First-principles data

According to r2SCAN, a Sr_Ba center (6-fold site) in Ba8AuN2 (barium gold nitride) (space group C2/m, No. 12) (6.25% Sr-doped) has a lattice constant a of 16.37 Å, a lattice constant b of 9.795 Å, a lattice constant c of 7.437 Å, a mean distance from the doped site to its nearest neighbour of 2.375 Å and a change in volume per atom of -1.562 %.